{"compound": "Ba2MgAsSb", "space_group": "Cmc21, #36", "method": "r2SCAN meta-GGA", "V/N [Å³ per atom]": 35}
{"compound": "SrHgPb", "space_group": "P63mc", "system": "(11-20) surface, 10.0 Å film", "method": "GGA-PBEsol", "surface energy per unit area [J/m²]": 0.7}
{"compound": "Ba5Sr4 (100)", "space_group": "I4/mmm, #139", "system": "14.3 Å film", "method": "r2SCAN meta-GGA", "work function [eV]": 2.4}
{"compound": "YPd3AuB", "space_group": "P6/mmm, #191", "method": "r2SCAN+SOC", "near-Fermi-level density of states (DOS, window half-width ≈ 0.4 eV) [states/eV per atom]": 0.371}
{"compound": "K2NiBr5", "space_group": "P4/mmm", "system": "Cl substituting for Br (5-fold site), 1 in 20", "method": "r2SCAN meta-GGA", "remark": "doubtful: the cells may differ in a second way, such as a distortion that only some of them made, so their differences needn't come from the stated change", "mean distance between the dopant and the closest atom [Å]": 2.313, "relative change in mean atomic volume [%]": -0.143}
{"compound": "Sr2Ca2Au", "space_group": "C2/m, #12", "system": "strontium-site potassium (K_Sr), 1 in 12", "method": "HSE06 hybrid DFT", "remark": "doubtful: the cells may differ in a second way, such as a distortion that only some of them made, so their differences needn't come from the stated change", "near-Fermi-level density of states (DOS, window half-width ≈ 0.4 eV) [states/eV per atom]": 0.802}
{"compound": "La5Rh2Au", "space_group": "Fmmm", "system": "neutral Au-on-Rh antisite (site 1 of 2), 32-atom cell", "method": "r2SCAN meta-GGA", "average outward movement of the atoms coordinating the defect site [Å]": 0.098, "maximum host-atom displacement Δr_max [Å]": 0.227}
{"compound": "Zr2MnIr2CuAl2", "space_group": "P-4m2", "system": "Ag substituting for Ir (site 1 of 2), 1 in 8", "method": "vdW-DF-cx", "near-Fermi-level density of states (DOS, window half-width ≈ 0.4 eV) [states/eV per atom]": 0.549}
{"compound": "Sn4Ge3Si5", "space_group": "Pmm2, #25", "system": "neutral germanium-on-tin antisite defect (Ge_Sn) (site 2 of 4), 24-atom cell", "method": "r2SCAN meta-GGA", "near-Fermi-level density of states (DOS, window half-width ≈ 0.4 eV) [states/eV per atom]": 0.064}
{"compound": "W6Ag (10-10)", "space_group": "R-3, #148", "system": "10.3 Å film", "method": "mTASK", "calculated electronic band gap [eV]": 0.0}
{"compound": "Sc2CoAs", "space_group": "Amm2", "method": "PET-OMat-S (machine-learned potential)", "frequency of the lowest Γ-point optical mode (negative values denote imaginary frequencies) [cm-1]": 118.1}
{"compound": "ScCoGe", "space_group": "P-62m", "system": "(10-10) surface, 11.0 Å film", "method": "HSE12s", "work function [eV]": 3.5}